| compound | space group | case | theory | remark | result |
|---|---|---|---|---|---|
| CoAg | R-3m | at 12 GPa | LAK | - | DOS at EF 0.416 states/eV per atom; average band velocity magnitude at EF 6.564 10⁵ m/s; near-EF spin polarization -41.16 %; maximum local spin moment 2.039 Bohr magnetons |
| Gd2Au2GaBi | P-6m2 | - | PBE | - | DOS at EF 0.600 states/eV per atom; near-EF spin polarization -18.26 %; maximum local spin moment 7.001 Bohr magnetons |
| CdGeS2 | I4/mcm | uniaxial strain ∥ [001]: +2.25%, transverse dimensions constant | PBE+D3(BJ) | - | DOS at EF 0.372 states/eV per atom; total energy per atom referenced to zero strain 3.998 meV/atom; uniaxial stress σ (positive in tension) 2.298 GPa |
| nickel monosilicide (NiSi) | Pmmn | - | LAK | - | DOS at EF 0.251 states/eV per atom; average band velocity magnitude at EF 6.141 10⁵ m/s |
| Ca2TiCrO6 | P4/mmm | - | PBEsol | - | DOS at EF 0.312 states/eV per atom; near-EF spin polarization 93.61 %; maximum local spin moment 1.469 Bohr magnetons |
| ζ′-Ag2Ga | - | - | PBE | doubtful | DOS at EF 0.354 states/eV per atom |
| γ′-Fe4C | Pm-3m | +3% biaxial strain in the (001) plane | PBE | - | DOS at EF 1.209 states/eV per atom; near-EF spin polarization -51.34 %; maximum local spin moment 3.085 Bohr magnetons; total energy per atom referenced to zero strain 18.73 meV/atom; mean in-plane stress (negative in compression) 7.920 GPa |
| delta-titanium mononitride | - | - | r2SCAN+rVV10 | - | DOS at EF 0.411 states/eV per atom; average band velocity magnitude at EF 7.346 10⁵ m/s |
| Zr3TiZnAl3 | Pm | - | PBE | doubtful | DOS at EF 0.855 states/eV per atom |
| Cu5NiSn2 | Amm2 | at 10 GPa | LDA | - | DOS at EF 0.367 states/eV per atom |
| WTiCN | P-3m1 | +1.5% isotropic strain within the (0001) plane | WC | - | DOS at EF 0.661 states/eV per atom |
| TiMo | R-3m | - | PBEsol | - | DOS at EF 1.271 states/eV per atom; average band velocity magnitude at EF 4.214 10⁵ m/s; energy relative to the Cmmm phase 266.5 meV/atom |
| TaWCN | P3m1 | - | optB88-vdW | - | DOS at EF 0.192 states/eV per atom |
| MAX-phase Ti2CGe | - | uniaxial strain ∥ [0001]: -2.25%, transverse dimensions constant | PBE | doubtful | DOS at EF 0.390 states/eV per atom |
| TiNb | Pmmn | - | LDA (VWN) | - | DOS at EF 1.049 states/eV per atom |
| TiZrGe | Cmcm | - | PBEsol | - | DOS at EF 1.216 states/eV per atom |
| SrHf3O6 | P4/mmm | - | PBE | - | DOS at EF 0.547 states/eV per atom |
| silver subfluoride (Ag2F) | - | - | r2SCAN | - | DOS at EF 0.111 states/eV per atom |
| CuZnO2 | P3m1 | - | PBE | - | DOS at EF 0.687 states/eV per atom; maximum local spin moment 0.449 Bohr magnetons |
| ordered In0.5Ga0.5As0.5Sb0.5 | R3m | +2% isotropic strain within the (10-10) plane | PBEsol | - | DOS at EF 0.111 states/eV per atom; total energy per atom referenced to zero strain 6.192 meV/atom; mean in-plane stress (negative in compression) 1.708 GPa |
| MgFeTe2 | P-4m2 | - | PBEsol | not the ground state | DOS at EF 1.567 states/eV per atom; average band velocity magnitude at EF 0.665 10⁵ m/s; near-EF spin polarization -91.83 %; maximum local spin moment 3.217 Bohr magnetons |
| PdNiGe2 | Pmn21 | - | LAK | - | DOS at EF 0.275 states/eV per atom |
| PbSiGe2 | P3m1 | at the lattice parameters of SnSiGe2 | r2SCAN | - | DOS at EF 0.170 states/eV per atom; average band velocity magnitude at EF 3.869 10⁵ m/s |
| CoPt2Si6 | Immm | - | LDA (VWN) | - | DOS at EF 0.158 states/eV per atom |